First-principles data

ordered Ga0.75In0.25Sb in No. 215 by PET-OMAD-S (machine-learned potential) -> Hill shear modulus 24.85 GPa, Young's modulus E in the Hill approximation 63.50 GPa, C11 69.32 GPa, C12 36.75 GPa, C44 32.99 GPa, ν (Hill average) 0.278
TaW7 in No. 65 by GFN1-xTB (tight binding) -> Hill shear modulus 139.0 GPa, Young's modulus E in the Hill approximation 357.9 GPa, ν (Hill average) 0.288, polycrystalline P-wave velocity 5.106 km s⁻¹, aggregate shear-wave velocity VS 2.787 km s⁻¹, elastic-constant Debye temperature TD 359.7 K
CSi9 in No. 82 by PET-OMat-S (machine-learned potential) -> Hill shear modulus 68.28 GPa, Young's modulus E in the Hill approximation 166.7 GPa, C11 176.8 GPa, C12 52.57 GPa, C13 66.11 GPa, C33 171.1 GPa
ordered In0.25Ga0.5Al0.25Sb in No. 160 by MACE-MPA-0 (machine-learned potential) -> Hill shear modulus 22.71 GPa, Young's modulus E in the Hill approximation 58.65 GPa, C11 82.77 GPa, C12 30.64 GPa, C13 25.88 GPa, C33 90.87 GPa
ordered GeS0.5Se0.5 in No. 123 by GGA-PBEsol -> Hill shear modulus 46.20 GPa, Young's modulus E in the Hill approximation 112.0 GPa, C11 128.5 GPa, C12 66.72 GPa, C13 1.91 GPa, C33 185.9 GPa
K4HgAs2 in No. 166 by GGA-PBEsol -> Hill shear modulus 8.03 GPa, Young's modulus E in the Hill approximation 20.68 GPa, C11 28.85 GPa, C12 9.33 GPa, C13 7.57 GPa
Ba2ZrPbO6 in P4/mmm by GGA-PBEsol -> Hill shear modulus 81.90 GPa, Young's modulus E in the Hill approximation 206.0 GPa, C11 276.1 GPa, C12 74.32 GPa, C13 75.27 GPa
K2Na2OI2 in No. 139 by SevenNet-l3i5 (machine-learned potential) -> Hill shear modulus 7.07 GPa, Young's modulus E in the Hill approximation 18.63 GPa, C11 27.75 GPa, C12 5.42 GPa, C13 12.77 GPa, C33 42.59 GPa
zinc-blende BeO by GGA-PBEsol -> Hill shear modulus 153.5 GPa, Young's modulus E in the Hill approximation 372.7 GPa, C11 343.1 GPa, C12 154.2 GPa, C44 212.6 GPa; vs observed: BeO (P63mc): shear modulus = 159 GPa, Young's modulus = 352 GPa (ceramic, 99.5% BeO)
CaPb3 in No. 221, at the lattice parameters of LaPb3 by GGA-PBEsol -> Hill shear modulus 18.19 GPa, Young's modulus E in the Hill approximation 47.67 GPa, C11 59.75 GPa, C12 32.94 GPa, C44 22.32 GPa, Drude plasma energy ħω_p averaged over directions 4.619 eV
CsCdBr3 in No. 221, at the lattice parameters of CsPbBr3 by PBEsol+D3 -> Hill shear modulus 8.74 GPa, Young's modulus E in the Hill approximation 20.88 GPa, C11 21.17 GPa, C12 6.53 GPa, C44 9.83 GPa; vs observed: unstrained CsCdBr3 (P63/mmc): shear modulus = 4.5 GPa (G44 = G55, approximate)
LaYAl2O6 in P4/mmm by SevenNet-l3i5 (machine-learned potential) -> Hill shear modulus 115.0 GPa, Young's modulus E in the Hill approximation 289.2 GPa, C11 316.4 GPa, C12 143.2 GPa, C13 136.6 GPa, C33 320.8 GPa